| Compound | Space group | Functional | Result |
|---|---|---|---|
| La-Ni-Ga compound La2Ni2Ga | P4/mbm, tetragonal | DFT (r2SCAN) | La 5d orbital occupancy per atom 2.4; mean energy of the filled lanthanum 5d states measured from the Fermi level -2.20 eV; La 4f orbital occupancy per atom 0.2; mean energy of the filled lanthanum 4f states measured from the Fermi level -1.43 eV; Ni 3d orbital occupancy per atom 8.9; mean energy of the filled nickel 3d states measured from the Fermi level -1.79 eV |
| La2MgAu3Ge4 | P-4m2 | DFT (r2SCAN) | reflectivity at 450 nm 53 %; reflectivity at 550 nm 52 %; reflectivity at 633 nm 52 %; reflectivity at 650 nm 52 % |
| Mn2PdO6 (manganese palladium oxide) | C2/m, monoclinic | r2SCAN+U+rVV10 | elastic stiffness constant C46 60.0 GPa |
| BaCu4TiO(PO4)4 | P4212, tetragonal | r2SCAN+U | computed bandgap energy 2.5 eV |